First-principles data

C dangling bond (backed by three C, a C on a Si site of the top layer) with added OH near the interface of SiO2 on the polar faces of 4H-SiC (model 4), 1.1 Å into the 4H-SiC from interface 1, the Si face, (0001), of 4H-SiC against SiO2 by HSE06 (remark: one site in one model; the site was built around H, so may be tight; a lower structure may be missing; not checked against measurements) → binding energy (positive if bound) relative to a free OH radical (charge 0 before and after) 3.68 eV, binding energy (positive if bound) relative to a free OH radical (Fermi level at the VBM of 4H-SiC) 2.21 eV, binding energy (positive if bound) relative to a free OH radical (Fermi level at mid-gap of 4H-SiC) 3.68 eV, binding energy (positive if bound) relative to a free OH radical (Fermi level at the CBM of 4H-SiC) 3.68 eV
a Si dangling bond (backed by two O and one Ge) with added OH near the interface of SiO2 on Ge(001), 1.1 Å into the amorphous SiO2 from interface 2 by r2SCAN (remark: one site in one model; the site was built around H, so may be tight; a lower structure may be missing; not checked against measurements) → binding energy (positive if bound) relative to a free OH radical (Fermi level at the VBM of Ge) 4.59 eV, binding energy (positive if bound) relative to a free OH radical (Fermi level at mid-gap of Ge) 4.72 eV, binding energy (positive if bound) relative to a free OH radical (Fermi level at the CBM of Ge) 4.86 eV
a Si dangling bond (backed by three O) with added OH near the interface of nitrided SiO2 on Si(001), 5.9 Å into the amorphous SiO2 from interface 1 by HISS (remark: one site in one model; the site was built around H, so may be tight; a lower structure may be missing; not checked against measurements) → binding energy (positive if bound) relative to a free OH radical (charge 0 before and after) 5.69 eV, binding energy (positive if bound) relative to a free OH radical (Fermi level at the VBM of Si) 5.31 eV, binding energy (positive if bound) relative to a free OH radical (Fermi level at mid-gap of Si) 5.69 eV, binding energy (positive if bound) relative to a free OH radical (Fermi level at the CBM of Si) 5.69 eV
an In dangling bond (backed by two As and one O) with added OH near the interface of HfO2 on In-terminated InAs(001), 0.2 Å into the InAs from interface 1, the upper cation-terminated (001) face of InAs against HfO2 by r2SCAN (remark: one site in one model; the site was built around H, so may be tight; a lower structure may be missing; the passivant also bonds to other atoms; a nearby site is lower; a lower state of another sort isn't counted; not checked against measurements) → binding energy (positive if bound) relative to a free OH radical (charge 0 before and after) 4.02 eV, binding energy (positive if bound) relative to a free OH radical (Fermi level at the VBM of InAs) 3.29 eV, binding energy (positive if bound) relative to a free OH radical (Fermi level at mid-gap of InAs) 3.29 eV, binding energy (positive if bound) relative to a free OH radical (Fermi level at the CBM of InAs) 3.29 eV
As dangling bond (backed by one Al, one Ga and one In) with added OH near the interface of Al2O3 on As-terminated In0.5Ga0.5As(001), 0.8 Å into the In0.5Ga0.5As from interface 2, the lower As-terminated (001) face of In0.5Ga0.5As against Al2O3 by HISS (remark: one site in one model; the site was built around H, so may be tight; a lower structure may be missing; the passivant doesn't stay bonded at the defect; the defect moves or rebonds away from this site; not checked against measurements) → binding energy (positive if bound) relative to a free OH radical (charge -1 before and after) 3.55 eV, binding energy (positive if bound) relative to a free OH radical (Fermi level at the CBM of In0.5Ga0.5As) 3.80 eV
SiO₂ layer on Si₀.₇₅Ge₀.₂₅(001) strained to match silicon in-plane, Si dangling bond (backed by two Si and one Ge, a model of the Pb1 centre) with added OH near the interface, 1.0 Å into the Si0.75Ge0.25 from interface 1 by HSE06 (remark: one site in one model; the site was built around H, so may be tight; a lower structure may be missing; not checked against measurements) → binding energy (positive if bound) relative to a free OH radical (charge 0 before and after) 4.20 eV, binding energy (positive if bound) relative to a free OH radical (Fermi level at the VBM of Si0.75Ge0.25) 4.20 eV, binding energy (positive if bound) relative to a free OH radical (Fermi level at mid-gap of Si0.75Ge0.25) 4.20 eV, binding energy (positive if bound) relative to a free OH radical (Fermi level at the CBM of Si0.75Ge0.25) 4.08 eV
Si dangling bond (backed by two N and one O) with added OH near the interface of Si4O5N2 on Si(001), 4.1 Å into the amorphous Si4O5N2 from interface 1 by HSE06 (remark: one site in one model; the site was built around H, so may be tight; a lower structure may be missing; not checked against measurements) → binding energy (positive if bound) relative to a free OH radical (charge 0 before and after) 4.10 eV, binding energy (positive if bound) relative to a free OH radical (Fermi level at the VBM of Si) 4.10 eV, binding energy (positive if bound) relative to a free OH radical (Fermi level at mid-gap of Si) 4.10 eV, binding energy (positive if bound) relative to a free OH radical (Fermi level at the CBM of Si) 4.10 eV